DFT results

With r2SCAN, we obtain for the point defect Br_Se in Cu1 K1 Se1 in P6₃/mmc (on 1 of 8 sublattice sites) (remark: doubtful) a calculated widest gap near the Fermi level of 0.301 eV.
Calculations on Fe2 Os1 P4 Ru1 in Pm with r2SCAN yield a density of 8.840 g/cm³, a mean distance to the nearest neighbour of 2.228 Å, a lattice constant a of 5.350 Å, a lattice constant b of 3.095 Å, a lattice constant c of 5.978 Å and a β of the conventional cell of 90.25 °.
Calculations on the point defect V_Hf[0] (4-fold site) in a sheet of Hf2 S3 Te1 (36-site supercell, all Δμ = 0 relative to the elemental phases) with PBEsol (remark: doubtful: this method may have relaxed the cell to another structure than the given one) yield a formation energy of 5.79 eV.
Calculations on Au1 Ba2 Ca1 in P4/mmm with HISS yield a density of states within about 0.4 eV of the Fermi level of 0.852 states/eV per atom.
Calculations on the point defect Sbᵢ[0] in As2 Hf1 Sb2 Zr3 in P3m1 (32-site supercell, all Δμ = 0 relative to the elemental phases) with HSE06 (remark: doubtful: it includes the strain energy of another functional's geometry) yield a formation energy of 4.34 eV.
Calculations on a (101̄0)-oriented surface of Fe1 Pt6 V2 in P6̄2m (film thickness 12.7 Å) with r2SCAN+rVV10 (remark: not the ground state; doubtful: it includes the strain energy of another functional's geometry) yield a surface energy of 2.54 J/m2.
Calculations on a neutral O interstitial in NiGaSn in F-43m (24-atom cell, from the pure elements) with PBEsol yield a formation energy of 1.09 eV.
Calculations on Co2Pd2Ni5 in C2/m with HSE06 (remark: doubtful: the cell isn't fully relaxed) yield a net magnetic moment of 1.01 μB/atom.